Computed values

orthorhombic ordered Ge₀.₂Si₀.₈ (#74), neutral antisite silicon on the germanium sublattice (SiGe), supercell of 30 atoms
functional: GFN1-xTB (tight binding)
calculated largest energy gap near the Fermi level: 0.360 eV
calculated gap between the highest occupied and lowest unoccupied levels: 0.360 eV
experiment: Ge0.2Si0.8 (alloy, amorphous): optical gap = 1.62 eV (film, hydrogenated (a-Si1-xGex:H), glow discharge)

Sb₂TeSe₂, sheet
functional: PET-OMat-S+D3(BJ) (machine-learned potential)
remark: doubtful: the cell and its end members may not have kept one structure
alloy formation energy referenced to the corresponding Sb₂Se₃ and Sb₂Te₃ sheets: 1.634 meV per atom

trigonal In₂AlP₂As(112̄0) surface (#156), t_film = 4.1 Å
functional: DFT-PBEsol
electron affinity: 3.7 eV

trigonal Ga₈Te₂Se₃S₃ (#156)
functional: PBE+D3(BJ)
remark: doubtful: the cell and its end members may not have kept one structure
enthalpy of mixing ΔH_mix from the P3m1 end members Ga₄TeSe₃ and Ga₄TeS₃: 5.205 meV per atom